At the PET-OMat-S (machine-learned potential) level, GaAlB2N4 in Pm (-1.5% biaxial strain in the (010) plane) shows a mean atomic volume of 8 Å³/atom.
At the SG4 level, InGa3Sb4 in Pm shows a mean atomic volume of 30 Å³/atom.